First-principles data

Within r²SCAN on r²SCAN+rVV10 geometries, Fe in place of Ti paired with a vacancy of O at the head-to-tail 90° domain wall on (101) in tetragonal PbTiO3 (charge +1, defect at (0.5, 0.5, 0.5) and (0.5, 0.5, 1) of the non-polar parent's cell, one defect per 89 Å² of wall) (remark: not checked against measurements; the periodic cell distorts the wall's potential step; uncorrected for its images' field, which can attract the wall) is found to have an E_bind (defect–wall, positive when attractive) of 0.109 eV and a magnitude of the energy change of the defect from one domain to the other of 0.504 eV.
Within r²SCAN on r²SCAN+rVV10 geometries, the Ti-site Mg dopant–oxygen vacancy complex at the 180° (100) domain wall in tetragonal BaTiO3 (with a and b clamped to SrTiO3, charge 0, defect at (0.5, 0.5, 0.5) and (0.5, 0.5, 0) of the non-polar parent's cell, one defect per 65 Å² of wall) (remark: not checked against measurements; the defect partly reverses its neighbours) is found to have an E_bind (defect–wall, positive when attractive) of 0.028 eV and a magnitude of the energy change of the defect from one domain to the other of 0.032 eV.
Within LDA on r²SCAN+rVV10 geometries, Lu in place of Ga at the 180° domain wall on (10-10) in wurtzite GaN (the zigzag inversion boundary IDB*, charge 0, one defect per 99 Å² of wall) (remark: not checked against measurements) is found to have an E_bind (defect–wall, positive when attractive) of 0.106 eV and a magnitude of the energy change of the defect from one domain to the other of 0.000 eV.
Within r²SCAN on r²SCAN+rVV10 geometries, Zr substituting for Hf at the 180° domain wall on (010) in ferroelectric orthorhombic (Pca2_1) HfO2 (with the tetragonal pattern reversed and the polar layers in register, which is locally Pbca, at -2% biaxial strain across the polar axis, charge 0, defect at (0, 0, 0) of the non-polar parent's cell, one defect per 52 Å² of wall) (remark: not checked against measurements) is found to have an E_bind (defect–wall, positive when attractive) of 0.002 eV and a magnitude of the energy change of the defect from one domain to the other of 0.000 eV.
Within HSE06 on r²SCAN+rVV10 geometries, Zr substituting for Hf at the 180° domain wall on (010) in ferroelectric orthorhombic (Pca2_1) Hf0.5Zr0.5O2 (defect in charge state 0 at (0, 0, 0) of the nonpolar parent phase's cell, one per 53 Å² of wall, cations ordered in alternate (001) layers, tetragonal pattern conserved, polar layers in registry) (remark: not checked against measurements) is found to have an E_bind (defect–wall, positive when attractive) of 0.020 eV and a magnitude of the energy change of the defect from one domain to the other of 0.001 eV.
Within r²SCAN+rVV10, wurtzite GaN with Gd replacing Ga at the 180° domain wall on (10-10) (inversion domain boundary of zigzag IDB* type, charge state 0, wall area per defect 99 Å²) (remark: not checked against measurements) is found to have an E_bind (defect–wall, positive when attractive) of 0.126 eV and a magnitude of the energy change of the defect from one domain to the other of 0.000 eV.
wurtzite AlN with S replacing N at the 180° domain wall on (11-20) (armchair polarity inversion boundary, +1 charge state, one defect for every 107 Å² of boundary) was studied in r²SCAN on r²SCAN+rVV10 geometries (remark: not checked against measurements; uncorrected for its images' field, which can attract the wall), where its E_bind (defect–wall, positive when attractive) equals 0.041 eV and its magnitude of the energy change of the defect from one domain to the other equals 0.000 eV.
Within HSE06 on r²SCAN+rVV10 geometries, H substituting for O at the 180° domain wall on (100) in ferroelectric orthorhombic (Pca2_1) Hf0.5Zr0.5O2 (with the tetragonal pattern reversed and the polar layers in register, cations ordered in planes that alternate along c, charge +1, defect at (0.25, 0.75, 0.25) of the non-polar parent's cell, 3-fold O site, one defect per 51 Å² of wall) (remark: not checked against measurements; the two domains differ here, though by symmetry they shouldn't; the wall doesn't stay at some places; the wall slides freely from some places; uncorrected for its images' field, which can attract the wall) is found to have an E_bind (defect–wall, positive when attractive) of 0.407 eV.
Gd substituting for Hf at the 180° domain wall on (100) in ferroelectric orthorhombic (Pca2_1) HfO2 (same tetragonal distortion in both domains, no polar-layer offset, q = -1, defect at nonpolar parent coordinates (0, 0, 0), 51 Å² of DW per defect) was studied in r²SCAN on r²SCAN+rVV10 geometries (remark: not checked against measurements; the fixed cell favours places midway through a step; uncorrected for its images' field, which can attract the wall), where its E_bind (defect–wall, positive when attractive) equals 0.102 eV.
Within r²SCAN+rVV10, Ca substituting for Pb at the 180° domain wall on (100) in tetragonal PbTiO3 (pseudomorphic to SrTiO3, q = 0, defect coordinates (0, 0, 0) referred to the non-polar parent structure, defect coverage of one per 65 Å² of wall) (remark: not checked against measurements) is found to have an E_bind (defect–wall, positive when attractive) of -0.002 eV and a magnitude of the energy change of the defect from one domain to the other of 0.001 eV.
Within LDA on r²SCAN+rVV10 geometries, substitutional La on the Hf site with a paired O vacancy at the 180° domain boundary on the (100) plane in polar Pca2₁ HfO2 (with the tetragonal pattern reversed and the polar layers in register, charge +1, defect at (0, 0, 0) and (0.25, -0.25, -0.25) of the non-polar parent's cell, 3-fold O site, one defect per 51 Å² of wall) (remark: not checked against measurements; the wall slides freely from some places; the wall is held partway through a step, so it depends on the defects' spacing; uncorrected for its images' field, which can attract the wall) is found to have an E_bind (defect–wall, positive when attractive) of 0.871 eV.
Within r²SCAN+rVV10, In in place of Hf at the 180° domain wall on (010) in polar orthorhombic (Pca21) Hf0.5Zr0.5O2 (with the tetragonal pattern reversed and the polar layers in register, which is locally Pbca, cations ordered in planes that alternate along c, charge -1, defect at (0, 0, 0) of the non-polar parent's cell, one defect per 53 Å² of wall) (remark: not checked against measurements; uncorrected for its images' field, which can attract the wall) is found to have an E_bind (defect–wall, positive when attractive) of 0.030 eV and a magnitude of the energy change of the defect from one domain to the other of 0.000 eV.
Within r²SCAN on r²SCAN+rVV10 geometries, N substituting for O at the 180° domain wall on (010) in ferroelectric orthorhombic (Pca2_1) HfO2 (tetragonal order retained and polar layers in registry across the DW, defect charge -1, site (0.25, 0.25, 0.25) of the nonpolar reference cell, O site coordination 4, 1 defect/53 Å² of DW) (remark: not checked against measurements; uncorrected for its images' field, which can attract the wall) is found to have an E_bind (defect–wall, positive when attractive) of 0.004 eV and a magnitude of the energy change of the defect from one domain to the other of 0.001 eV.
Mg_Zn + Mg_Zn defect pair at the 180° domain wall parallel to (21-30) in hexagonal wurtzite ZnO (kinked IDB*, kink spacing 2½ cells, migrating by kink motion, charge state 0, defect at fractional coordinates (0.333, 0.667, 0) and (-0.333, 0.333, -0.5) of the nonpolar parent cell, one defect per 89 Å² of wall) was studied in r²SCAN on r²SCAN+rVV10 geometries (remark: not checked against measurements), where its E_bind (defect–wall, positive when attractive) equals 0.024 eV and its magnitude of the energy change of the defect from one domain to the other equals 0.000 eV.
Within r²SCAN on r²SCAN+rVV10 geometries, Al substituting for Hf at the 180° domain wall on (010) in ferroelectric orthorhombic (Pca2_1) HfO2 (tetragonal order reversed and polar layers in registry across the DW (local Pbca structure), defect charge -1, site (0, 0, 0) of the nonpolar reference cell, 1 defect/53 Å² of DW) (remark: not checked against measurements; uncorrected for its images' field, which can attract the wall) is found to have an E_bind (defect–wall, positive when attractive) of 0.011 eV and a magnitude of the energy change of the defect from one domain to the other of 0.000 eV.
Within r²SCAN+rVV10, F substituting for O at the head-to-tail 90° (101) domain wall in tetragonal PbTiO3 (charge state +1, defect at fractional coordinates (0.5, 0, 0.5) of the nonpolar parent cell, one defect per 89 Å² of domain wall) (remark: not checked against measurements; the periodic cell distorts the wall's potential step; uncorrected for its images' field, which can attract the wall) is found to have an E_bind (defect–wall, positive when attractive) of 0.073 eV and a magnitude of the energy change of the defect from one domain to the other of 0.001 eV.